DFT results

[r2SCAN] CaNiC in P42/mmc: calculated density = 3.90 g/cm3, crystal binding energy relative to isolated atoms = 4.82 eV atom⁻¹, density of states at the Fermi energy = 0.39 per eV per atom
[r2SCAN] tetragonal Gd₂PbPd₂ in P4/mbm: calculated density = 10.66 g/cm3, ΔE vs. competing phases = -45 meV/atom, crystal binding energy relative to isolated atoms = 4.66 eV atom⁻¹, density of states at the Fermi energy = 0.52 per eV per atom
[HSE06] cubic AgAsZn in F4̄3m: total magnetic moment per atom = 0.00 μB/atom
[r2SCAN] orthorhombic Nb₃Ru in Cmmm: maximum local magnetic moment = 0.53 μB, saturation magnetic polarisation Js = 0.00 T, abs((N_↑ − N_↓)/(N_↑ + N_↓)) at EF = 0.0 %, ferromagnetic stabilization energy relative to the lowest competing magnetic order = -3 meV per magnetic atom
[r2SCAN] orthorhombic AsReTe in Pmn2₁, non-spin-polarized: K0 = 140 GPa
[r2SCAN] Th in Fm-3m, (111) surface: γ_surf = 1.11 J/m²
[r2SCAN] MgMn5As4 in Aea2: maximum local magnetic moment = 4.19 μB, saturation magnetic polarisation Js = 0.00 T, ferromagnetic stabilization energy relative to the lowest competing magnetic order = -398 meV per magnetic atom
[r2SCAN] tetragonal CaGe₂In₂ in I4/mmm: calculated density = 5.60 g/cm3, ΔE vs. competing phases = 179 meV/atom, crystal binding energy relative to isolated atoms = 3.12 eV atom⁻¹, density of states at the Fermi energy = 0.38 per eV per atom